Computed values

formula & space group & system & method & result & measured \\
\hline
NaCl-type yttrium arsenide & - & - & PET-OMAD-S (machine-learned potential) & polycrystalline shear modulus in the Voigt-Reuss-Hill approximation 49.63 GPa; polycrystalline Young's modulus (Hill) 124.7 GPa; elastic stiffness coefficient c11 196.9 GPa; elastic stiffness coefficient c12 29.41 GPa; elastic stiffness coefficient c44 34.46 GPa; ν_VRH 0.256 & - \\
RbS2Y & R-3m & - & PBEsol & polycrystalline shear modulus in the Voigt-Reuss-Hill approximation 28.83 GPa; polycrystalline Young's modulus (Hill) 71.69 GPa; elastic stiffness coefficient c11 90.24 GPa; elastic stiffness coefficient c12 24.86 GPa; elastic stiffness coefficient c13 26.43 GPa & - \\
BaLi5 & P6/mmm & - & MACE-MPA-0 (machine-learned potential) & polycrystalline shear modulus in the Voigt-Reuss-Hill approximation 7.01 GPa; polycrystalline Young's modulus (Hill) 17.49 GPa; elastic stiffness coefficient c11 19.87 GPa; elastic stiffness coefficient c12 7.32 GPa; elastic stiffness coefficient c13 7.59 GPa; elastic stiffness coefficient c33 19.54 GPa & - \\
BeTe4Zn3 & P-43m & - & PET-OMAD-S (machine-learned potential) & polycrystalline shear modulus in the Voigt-Reuss-Hill approximation 27.17 GPa; polycrystalline Young's modulus (Hill) 69.37 GPa; highest Γ-point phonon frequency of the simulation cell 435.0 1/cm; mixing energy relative to ZnTe and BeTe in the F-43m structure 9.313 meV per atom; ν_VRH 0.277; longitudinal wave velocity of the polycrystalline aggregate 3.958 km/s & - \\
KCdSb & P4/nmm & - & PET-OMAD-S (machine-learned potential) & polycrystalline shear modulus in the Voigt-Reuss-Hill approximation 12.80 GPa; polycrystalline Young's modulus (Hill) 32.35 GPa; elastic stiffness coefficient c11 49.38 GPa; elastic stiffness coefficient c12 10.37 GPa; elastic stiffness coefficient c13 13.34 GPa; elastic stiffness coefficient c33 34.38 GPa & - \\
TiMoC & I-4m2 & - & PET-MAD-S 1.6 (machine-learned potential) & polycrystalline shear modulus in the Voigt-Reuss-Hill approximation 103.6 GPa; polycrystalline Young's modulus (Hill) 263.8 GPa; elastic stiffness coefficient c11 457.5 GPa; elastic stiffness coefficient c12 102.2 GPa; elastic stiffness coefficient c13 102.0 GPa; elastic stiffness coefficient c33 266.8 GPa & - \\
zincblende mercuric sulfide & - & - & PET-OMAD-S (machine-learned potential) & polycrystalline shear modulus in the Voigt-Reuss-Hill approximation 13.85 GPa; polycrystalline Young's modulus (Hill) 38.50 GPa; elastic stiffness coefficient c11 67.40 GPa; elastic stiffness coefficient c12 53.93 GPa; elastic stiffness coefficient c44 22.34 GPa; highest Γ-point phonon frequency of the simulation cell 269.6 1/cm & C11 = 81.3 GPa (cubic), C12 = 62.2 GPa (β, 300 K), C44 = 26.4 GPa (cubic) \\
ordered ZnSe0.5S0.5 & P-4m2 & - & PET-OMAD-S (machine-learned potential) & polycrystalline shear modulus in the Voigt-Reuss-Hill approximation 30.65 GPa; polycrystalline Young's modulus (Hill) 80.15 GPa; highest Γ-point phonon frequency of the simulation cell 299.5 1/cm; mixing energy relative to ZnSe and ZnS in the F-43m structure 8.975 meV per atom; ν_VRH 0.307; longitudinal wave velocity of the polycrystalline aggregate 4.772 km/s & - \\
h-scandium mononitride & - & - & PET-MAD-S 1.6 (machine-learned potential) & polycrystalline shear modulus in the Voigt-Reuss-Hill approximation 67.92 GPa; polycrystalline Young's modulus (Hill) 177.8 GPa; ν_VRH 0.309 & - \\
cadmium germanium nitride & R-3m & - & PET-MAD-S 1.6 (machine-learned potential) & polycrystalline shear modulus in the Voigt-Reuss-Hill approximation 83.15 GPa; polycrystalline Young's modulus (Hill) 218.7 GPa; elastic stiffness coefficient c11 346.8 GPa; elastic stiffness coefficient c12 139.5 GPa; elastic stiffness coefficient c13 104.9 GPa; elastic stiffness coefficient c33 384.7 GPa & - \\
half-Heusler TiPtGe & F-43m & at 3 GPa & PBEsol & polycrystalline shear modulus in the Voigt-Reuss-Hill approximation 65.83 GPa; polycrystalline Young's modulus (Hill) 176.2 GPa; elastic stiffness coefficient c11 239.3 GPa; elastic stiffness coefficient c12 153.1 GPa; elastic stiffness coefficient c44 87.45 GPa & - \\
AlBNP & P3m1 & [1-100] axis strained uniaxially by -0.5% & PBEsol & polycrystalline shear modulus in the Voigt-Reuss-Hill approximation 115.1 GPa; polycrystalline Young's modulus (Hill) 282.8 GPa; energy difference ΔE with respect to the unstrained lattice 0.315 meV per atom; longitudinal stress in uniaxial tension (+) or compression (−) -1.714 GPa; ν_VRH 0.228 & - \\